BEEF-vdW predicts that S at the O position (S_O) (4-fold site) in perovskite YGaO3 (Pnma) (site fraction 1/24) (remark: doubtful: it includes the strain energy of another functional's geometry) has a substitutional energy of 4.20 eV.
HSE06 predicts that La at the Ta position (La_Ta) in M-type gadolinium tantalate (site fraction 1/4) (remark: doubtful: it includes the strain energy of another functional's geometry) has a substitutional energy of 4.78 eV.
SG4 predicts that Rb at the Cs position (Rb_Cs) (10-fold site) in CsPH (P1) (site fraction 1/12) has a substitutional energy of 0.15 eV.
r2SCAN+rVV10 gives Zn substituting for Hg in HHgOF (P212121) (1 in 8) a substitutional energy of -2.61 eV.
HSE06 gives W at the Ta position (W_Ta) in tantalum digermanide (P3212) (site fraction 1/9) a substitutional energy of 1.27 eV.
r2SCAN gives Sb substituting for As in Zn2Si2P3As (C2) (1 in 4) a substitutional energy of 0.98 eV.
r2SCAN predicts that Al substituting for Rh in Ba3CaRh2O9 (P-3m1) (1 in 4) has a substitutional energy of -3.90 eV.
mBEEF predicts that Hg at the Al position (Hg_Al) (4-fold site) in RuPtAl4 (R-3m) (site fraction 1/16) has a substitutional energy of 1.77 eV.
PET-OMAD-S (machine-learned potential) predicts that Ga substituting for Ag (site 1 of 2) in Ag3PS4 (Pmn21) (1 in 12) has a substitutional energy of 0.21 eV.
PBEsol predicts that Y at the Sc position (Y_Sc) in MgSc2Si2 (P4/mbm) (site fraction 1/12) has a substitutional energy of 0.00 eV.
MACE-MPA-0 (machine-learned potential) gives In at the Pd position (In_Pd) (11-fold site) in palladium silicide (P31m) (site fraction 1/18) a substitutional energy of 1.40 eV.
PBEsol gives Al at the Si position (Al_Si) in LaScRhSi2 (I-4m2) (site fraction 1/10) a substitutional energy of 1.10 eV.
HSE06+D3(BJ) predicts that P at the Bi position (P_Bi) (3-fold site) in Bi2TeO5 (Aem2) (site fraction 1/8) has a substitutional energy of -1.09 eV.
PBEsol gives Cu at the Ag position (Cu_Ag) (site 1 of 2) in Ag6InSb (P-6m2) (site fraction 1/18) (remark: doubtful) a substitutional energy of 0.31 eV.
HSE06 predicts that Si substituting for Sb (next to 3 Ag) in Ba2AgAuSb2 (P-6m2) (1 in 8) has a substitutional energy of 1.95 eV.
r2SCAN predicts that Ta at the Sc position (Ta_Sc) in LaScNi4 (F-43m) (site fraction 1/4) has a substitutional energy of 2.12 eV.